| Formula | Symmetry | System | Method | Remark | Result |
|---|---|---|---|---|---|
| alpha-CF4 | C2/c | 0.5 GPa | r2SCAN+D3(BJ) | - | calculated bandgap energy 10.60 eV |
| orthorhombic AuPdV | Pmmm | - | r2SCAN meta-GGA | - | longest center-to-vertex distance in the Pd coordination polyhedron 2.836 Å |
| hexagonal Ni6HfGe6 | P6/mmm | - | MS0 | - | calculated bandgap energy 0.00 eV |
| monoclinic Al2Hf2C3 | C2/m | - | DFT (PBEsol) | - | DOS within ~0.2 eV of EF 0.289 states/eV per atom |
| orthorhombic MgPb2Se3 | Immm | - | r2SCAN meta-GGA | - | effective mass of electrons 0.22 m0 |
| orthorhombic BeSiN2 | Pca21 | - | HSE06@PBE | - | calculated bandgap energy 6.10 eV |
| rhombohedral Ga4HgAs4S | R3m | biaxial ε∥ = -1.2%, (10-10) plane | HSE06 hybrid DFT | - | length of lattice vector c 49.24 Å; theoretical density 5.855 g/cm^3; nearest-neighbor distance averaged over all atoms 2.420 Å; shortest Hg nearest-neighbour distance 2.536 Å; longest center-to-vertex distance in the Hg coordination polyhedron 2.591 Å; out-of-plane strain normal to (10-10) 0.782 % |
| monoclinic Zr2K2O5 | C2/m | - | DFT (PBEsol) | - | energy at which optical absorption first reaches 10 per micrometre 5.021 eV; R at 589 nm 9.673 %; real part of the complex refractive index at 589 nm 1.903; extinction coefficient k at 589 nm 0.000; real part of the complex refractive index at 193 nm 2.428; extinction coefficient k at 193 nm 1.061 |
| Mn2Ir2Co2GaSi | P-4m2 | - | DFT (PBEsol) | - | lattice constant a 4.105 Å; length of lattice vector c 5.852 Å; theoretical density 11.96 g/cm^3; nearest-neighbor distance averaged over all atoms 2.501 Å; shortest Mn nearest-neighbour distance 2.481 Å; longest center-to-vertex distance in the Mn coordination polyhedron 2.561 Å |
| wolframite-type TaScO4 | P2/c | -2.4% uniaxial deformation along [010] | DFT (PBEsol) | - | E_strained − E_unstrained 3.691 meV atom⁻¹; σ (uniaxial, tension positive) -3.979 GPa |
| rhombohedral AgF2H | R-3m | - | PET-MAD-S 1.6 (machine-learned potential) | - | formation enthalpy -1.40 eV/atom |
| tetragonal Ba2Ca2AsBiS | I4mm | - | SOGGA | - | effective mass of electrons 0.14 m0 |
| monoclinic PtSn2HfSe8 | P2/m | - | r2SCAN+D3(BJ) | - | formation enthalpy -0.68 eV/atom |
| monoclinic C26H16O2 | P21/c | biaxial ε∥ = +2%, (010) plane | HSE06+D3(BJ) | doubtful: the cell isn't fully relaxed | calculated bandgap energy 2.62 eV |
| Ta5VRhNi | P1 | P1 order with 58% unlike pairs | r2SCAN+rVV10 | - | DOS within ~0.4 eV of EF 0.883 states/eV per atom |
| tetragonal TiS2 | P42/mnm | - | r2SCAN meta-GGA | - | DOS within ~0.2 eV of EF 0.077 states/eV per atom |